Calculated properties

CuAu-ordered GaSb0.5As0.5 (+0.8% biaxial strain in the (110) plane) was studied in DFT (PBE), where its strain normal to the (110) plane equals -0.740 %.

In2SbAlAs4 (space group P3m1) (on the lattice of In2GaAlAs4) was studied in DFT (PBE), where its density of states within about 0.2 eV of the Fermi level equals 0.229 states/eV per atom.

Within DFT (PBE), HfTiO4 (space group I-4m2) (+1.5% biaxial strain in the (001) plane) is found to have a lowest optical phonon at the zone centre (negative if imaginary) of -195.5 cm⁻¹, a mean electronic relative permittivity of 5.428, a long-wavelength refractive index (mean over directions) of 2.330 and a birefringence (extraordinary less ordinary index) of -0.139. Experiment gives HfTiO4 (orthorhombic, Pbcn) a refractive index of 2.08 (film, at 550 nm, as deposited, XPS Hf:Ti 0.48:0.52).

Within PBE+U, BaP2V2O8 (space group P-3) is found to have a magnetic moment of 0.00 μB/atom.

Al2Ga3InN6 (space group P3m1) was studied in PBE+D3 (remark: doubtful: it includes the strain energy of another functional's geometry), where its formation energy equals -0.65 eV/atom.

Pt3Ti3GeSi2 (space group P-6) was studied in BLYP (remark: doubtful: it includes the strain energy of another functional's geometry), where its formation energy equals -0.74 eV/atom.

rutile palladium dioxide was studied in vdW-DF, where its volume equals 11.6 Å³/atom.

Within LDA+SOC, ZrSi4CGe4 (space group R3m) (remark: doubtful: it includes the strain energy of another functional's geometry) is found to have a formation energy of 0.27 eV/atom.

Within revPBE+D3(BJ), Cu2ZnSnS4 (space group I-4) (+1.5% uniaxial strain along [100]) is found to have an energy relative to the unstrained cell of 0.585 meV/atom and a uniaxial stress, positive in tension of 0.625 GPa.

Mn2IrFe (space group Fm-3m) (+1% uniaxial strain along [001], other dimensions held) was studied in DFT (PBEsol), where its magnetic moment equals 1.76 μB/atom.

Within PET-MAD-S 1.6 (machine-learned potential), MgCuP (space group Pnma) (+4.5% shear strain between [100] and [001]) is found to have an energy relative to the unstrained cell of 4.794 meV/atom and a shear stress of 2.339 GPa.

Within DFT (r2SCAN), ZrCs2Br3I3 (space group R3m) (+3% biaxial strain in the (0001) plane) is found to have a volume of 43.9 Å³/atom.

TiHfSi2C4 (space group P3m1) (-1.5% biaxial strain in the (0001) plane) was studied in B3LYP, where its computed band gap equals 2.24 eV.

Within PBE+U, a sheet of CoI2 is found to have a magnetic moment of 1.00 μB/atom.

Within DFT (PBE), rock-salt MgS (space group Fm-3m) is found to have a computed smallest direct gap of 3.603 eV.

WTaCN (space group P3m1) was studied in DFT (PBE), where its formation energy equals -0.39 eV/atom.

MoSSe (space group P-6m2) (+1% uniaxial strain along [0001], other dimensions held) was studied in SevenNet-l3i5+D3(BJ) (machine-learned potential), where its energy relative to the unstrained cell equals 0.309 meV/atom and its uniaxial stress, positive in tension equals 0.507 GPa.

Within HSEsol, NiVRbO6 (space group Imma) is found to have a computed band gap of 0.00 eV.

Within DFT (r2SCAN), Ti3WSi4 (space group Pmm2) (-1.5% uniaxial strain along [001]) is found to have a computed band gap of 0.00 eV.

FeHo2Si2 (space group C2/m) was studied in DFT (PBE), where its formation energy equals -0.71 eV/atom.

ZnCd2Te3 (space group Imm2) was studied in HSE06@PBE, where its computed band gap equals 1.60 eV.

Within PBE+D3(BJ), GaPS2Se2 (space group P2/m) is found to have a formation energy of -0.20 eV/atom.

Within DFT (PBE), AlGa2N3 (space group P6_3mc) is found to have a lowest optical phonon at the zone centre (negative if imaginary) of 79.26 cm⁻¹, a mean electronic relative permittivity of 5.445, a long-wavelength refractive index (mean over directions) of 2.333 and a birefringence (extraordinary less ordinary index) of 0.036.

Within PBE+U, Cu2MnSr2O5 (space group Cmmm) is found to have a largest spin moment on one atom of 4.360 μB.

Within MACE-MPA-0+D3(BJ) (machine-learned potential), InGa2AlO6 (space group R3) is found to have a bulk modulus of 195 GPa.

Within DFT (PBEsol), TiRb4Se4 (space group P-43m) (remark: doubtful) is found to have a hole mass (harmonic mean over directions) of 5.138 m_e.

SnSrN2 (space group P4/nmm) was studied in optB88-vdW, where its volume equals 17.4 Å³/atom.

AlTa5C6 (space group P-3m1) was studied in DFT (r2SCAN), where its density of states within about 0.4 eV of the Fermi level equals 0.262 states/eV per atom.

ordered CdSe0.25Te0.75 (space group Pm) was studied in AM05, where its volume equals 32.7 Å³/atom.

Mo4S2Se3Te3 (space group P3m1) was studied in DFT (LDA), where its formation energy equals -0.56 eV/atom.

Within DFT (PBEsol), Ni4Pt3CoSi8 (space group Cm) (-1.5% uniaxial strain along [001], other dimensions held) is found to have a density of states within about 0.4 eV of the Fermi level of 0.271 states/eV per atom, an energy relative to the unstrained cell of 2.729 meV/atom and a uniaxial stress, positive in tension of -4.459 GPa.

Within SCAN, Sn3HfO8 (space group P-4m2) (at 8 GPa) is found to have a computed smallest direct gap of 2.038 eV.